Calculated properties

DFT-HSE06 gives HgCd3Te4 (Pmm2) a highest zone-center phonon frequency of the computed cell of 150.5 1/cm.
PET-OMAD-S (machine-learned potential) predicts that RhIr2V (P4/mmm) has a highest zone-center phonon frequency of the computed cell of 251.4 1/cm and an enthalpy of mixing ΔH_mix from the Pm-3m end members VIr3 and VRh3 of -5.041 meV per atom.
BLYP gives cubic perovskite TaLiO3 a highest zone-center phonon frequency of the computed cell of 948.0 1/cm.
PET-MAD-S 1.6+D3(BJ) (machine-learned potential) gives Ra2SO (Imm2) a highest zone-center phonon frequency of the computed cell of 346.4 1/cm and an enthalpy of mixing ΔH_mix from the P63/mmc end members RaO and RaS of 94.67 meV per atom.